DFT results

We ran HSE06 ΔSCF on r2SCAN+rVV10 geometries on a surface Ga atom (bonded to 4 O; 2.1 Å below the adsorbate-free surface's top heavy atom) beside reacted GaMe3 (split into C2H6Ga (on O) and CH3 (on Ga)) on amorphous InGaZnO4 with 6.9 OH groups/nm² (coverage 0.86 per nm²) (remark: its lab check passed, but had no case like this; one small patch, and a learned potential made the glass; the surface is metastable, as it has a lower form; other products may be lower) and found that its Ga 2p3/2 core-level shift with respect to the substrate line is 0.66 eV.
When a surface Ga atom (bonded to 3 N, and to In of the adsorbate; 0.1 Å above the adsorbate-free surface's top heavy atom) beside reacted InMe3 (split into CH3In (on Ga and N), CH3 (on N) and CH3 (on Ga)) on clean (10-10) surface of GaN (coverage 1.01 per nm²) is calculated with PBEsol ΔSCF on r2SCAN+rVV10 geometries (remark: its lab check passed, but had no case like this; other products may be lower), the Ga 2p3/2 core-level shift with respect to the substrate line is 0.26 eV.
When a surface Ga atom (bonded to 3 O, and to Cl of the adsorbate; 0.1 Å below the adsorbate-free surface's top heavy atom; one of 2 alike) beside the adsorbed product of the step HfCl4 → HfCl3* + Cl* on bare β-Ga2O3(010) (coverage 0.73 per nm²) is calculated with r2SCAN ΔSCF on r2SCAN+rVV10 geometries (remark: its lab check passed, but had no case like this; the surface is metastable, as it has a lower form; the product may have lower forms), the Ga 2p3/2 core-level shift with respect to the substrate line is 0.65 eV, the initial-state term of ΔE_B(Ga 2p3/2) relative to the substrate line is 0.77 eV and the final-state contribution to the Ga 2p3/2 core-level shift relative to the substrate peak is -0.12 eV.
When a Ga atom (bonded to 3 C, and to O of the surface) of intact adsorbed GaEt3 on amorphous Al2O3 with 7.2 OH groups/nm² (coverage 0.90 per nm²) is calculated with PBEsol ΔSCF on r2SCAN+rVV10 geometries (remark: not checked against measurements; one small patch, and a learned potential made the glass; the surface is metastable, as it has a lower form), the core-level Ga 2p3/2 binding-energy shift (relative to Ga bonded to 3 C in gaseous GaEt3) is -1.80 eV.
We ran HSE06 ΔSCF on r2SCAN+rVV10 geometries on a Ga atom (in C2H6Ga; bonded to 2 C, and to As of the surface) of reacted GaMe3 (split into C2H6Ga (on As) and CH3 (on Ga)) on bare GaAs(110) (coverage 0.74 per nm²) (remark: not checked against measurements; other products may be lower) and found that its Ga 2p3/2 core-level shift with respect to Ga bound to 3 C in gaseous Ga(CH3)3 is -0.74 eV.
We ran PBEsol ΔSCF on r2SCAN+rVV10 geometries on a Ga atom (in C4H10Ga; bonded to 2 C, and to 3 Ru of the surface) of reacted GaEt3 (split into C4H10Ga (on Ru) and C2H5 (on Ru)) on Ru(0001) with a quarter monolayer of atomic oxygen adsorbed at hcp hollows in a (2×2) arrangement (coverage 0.99 per nm²) (remark: not checked against measurements; other products may be lower) and found that its core-level Ga 2p3/2 binding-energy shift (relative to Ga bonded to 3 C in gaseous GaEt3, after adding the adsorbate-free surface's work function) is -1.47 eV.
We ran HSE06 ΔSCF on r2SCAN+rVV10 geometries on a Ga atom (bonded to 3 C, and to N of the surface) of intact adsorbed GaMe3 on clean (10-10) surface of AlN (coverage 1.08 per nm²) (remark: not checked against measurements; partly dissociated, with a bond stretched by over 18%; at best metastable, as a reacted form is lower) and found that its Ga 2p3/2 core-level shift with respect to Ga bound to 3 C in gaseous Ga(CH3)3 is -1.27 eV.
When a Ga atom (in CH3Ga; bonded to C, and to 2 O of the surface) of the adsorbed product of the step O-H* + O-GaMe2* → (O)2GaMe* + CH4 (earlier: GaMe3 binds at O-H and loses Me as CH4) on amorphous SiO2 with 4.1 OH groups/nm² (coverage 0.69 per nm²) is calculated with HSE06 ΔSCF on r2SCAN+rVV10 geometries (remark: not checked against measurements; one small patch, and a learned potential made the glass; the surface is metastable, as it has a lower form; the product may have lower forms), the Ga 2p3/2 core-level shift with respect to Ga bound to 3 C in gaseous Ga(CH3)3 is 1.19 eV.